First-principles data

formula	symmetry	system	experiment	functional	remark	result
Ba$_{2}$CN$_{2}$I$_{2}$	C2/m	(010) slab, d$_{slab}$ = 11.9 Å	-	DFT-PBEsol	-	theoretical band gap 3.15 eV
Cd2SeTe	I-42d	-	-	DFT-PBEsol	-	bulk modulus 47 GPa
CsK$_{2}$I$_{2}$Br	Cmmm	-	-	DFT (LDA)	-	theoretical band gap 3.53 eV
MgNb$_{2}$Ir$_{3}$	P4/mmm	(101) slab, d$_{slab}$ = 11.3 Å	-	r²SCAN+SOC	doubtful: it includes the strain energy of another functional's geometry	specific surface energy 2.46 J m⁻²
Ba$_{2}$As	-	(100)-cut slab, film thickness ~10 Å	-	DFT (LDA)	-	theoretical band gap 0.00 eV
Sc$_{2}$Co$_{2}$Si	Immm	(100) slab, d$_{slab}$ = 7.5 Å	-	HISS	-	vacuum work function 3.56 eV
Y$_{2}$Rh$_{2}$Zn	Immm	(010) slab, d$_{slab}$ = 11.6 Å	-	optB86b-vdW	doubtful: it includes the strain energy of another functional's geometry	specific surface energy 1.68 J m⁻²
rock-salt ZnO	Fm-3m	Nb substituting for Zn, 1 in 16	undoped ZnO (phase not stated): band gap = 3.4 eV (Zn-excess phosphor)	DFT-HSE06	doubtful: the moment doesn't fit the electron count, so bands are partly filled on this k-mesh	theoretical largest gap near E$_{F}$ 2.523 eV; theoretical HOMO-LUMO energy gap ΔE$_{HL}$ 0.000 eV; net spin magnetization integrated over the cell 2.75 Bohr magnetons; maximum spin magnetic moment on a single atom 2.010 Bohr magnetons
Na$_{2}$TlPS$_{4}$	I-42m	point defect P$_{\mathrm{Na}}^{0}$, 32-site supercell, all Δμ = 0 relative to the elemental phases	-	DFT-r2SCAN	-	E$_{f}$ 4.68 eV
Nb$_{3}$MoRu	Cmcm	(001) slab, d$_{slab}$ = 9.0 Å	-	DFT-HSE06	-	electronic DOS in a window of about ±0.2 eV centered on the Fermi energy 0.636 states/eV per atom
Rh5Co	P-3m1	-	-	DFT-HSE06	-	electronic DOS in a window of about ±0.2 eV centered on the Fermi energy 0.738 states/eV per atom; electron spin polarization in an energy window around E$_{F}$ -12.95 %; maximum spin magnetic moment on a single atom 2.330 Bohr magnetons
Ga$_{6}$Te$_{2}$Se$_{3}$S	Cm	2D form, 1-layer	-	rev-vdW-DF2	-	ΔH$_{f}$ -0.43 eV/atom